Formula, Case, Functional, Remark, Result
baddeleyite (ZrO2), "hydrogen on the oxygen site, three-coordinate oxygen site, charge state -1, defect density 1 × 10^20 cm^-3, without electron-phonon scattering", PBEsol (partly with r²SCAN force constants) + T-matrix and Boltzmann transport, "the same calculation in r2SCAN missed its lab check on dopants that give free carriers; the defect's scattering is probably a little low; the change in the bonds probably reaches beyond the atoms calculated; the host's anharmonic force constants fit less well than usual; rough, as an atom is too loosely held to be harmonic; sensitive to a small gap between the defect's levels", mean phonon-defect scattering rate (1.5 THz) 2.8 ns⁻¹; mean phonon-defect scattering rate (2 THz) 9.7 ns⁻¹; mean phonon-defect scattering rate (3 THz) 88 ns⁻¹; mean phonon-defect scattering rate (4 THz) 110 ns⁻¹; mean phonon-defect scattering rate (6 THz) 110 ns⁻¹; mean phonon-defect scattering rate (8 THz) 110 ns⁻¹
unsupported 6-cation-layer Hf0.5Zr0.5O2 (001) slab cleaved from the antipolar Pbca phase, "indices defined for lattice constants 10.0, 5.2, 5.1 Å, hafnium and zirconium occupying alternate planes, double-sided adsorption with 2 H2O per side in a 53 Å² cell", PBEsol on r²SCAN+rVV10 geometries, the same calculation in r2SCAN+rVV10 missed its lab check; the bare film is only metastable, "energy change from the bare film (per H2O taken up, negative if favorable) -2.162 eV"
wz-ZnS with a cation-site Mg concentration of 8.33%, "zero external stress, single Zn44Mg4S48 SQS cell, lowest-lying free (unconstrained) switching path found, 48-f.u. cell", r²SCAN+rVV10, not checked against measurements, switching barrier 82.9 meV per formula unit
"hydroxylated MgO(111), with 13.1 bridging OH per nm²", "recoil ejection of Mg from the surface, individual trajectory of magnesium recoiling perpendicularly outward from 2.02 Å below the slab's highest atom, initial kinetic energy 22.13 eV, 6 Mg–O bonds to the surface, 0 K, 0.91 nm² cell", r²SCAN molecular dynamics, -, magnetic moment within the Mg's atomic spheres (at 33.73 fs) 0.15 μB; magnetic moment within the Mg's atomic spheres (at 40.17 fs) 0.17 μB; magnetic moment within the Mg's atomic spheres (at 48.38 fs) 0.12 μB; magnetic moment within the Mg's atomic spheres (at 55.83 fs) 0.11 μB; magnetic moment within the Mg's atomic spheres (at 66.33 fs) 0.09 μB; magnetic moment within the Mg's atomic spheres (at 75.33 fs) 0.06 μB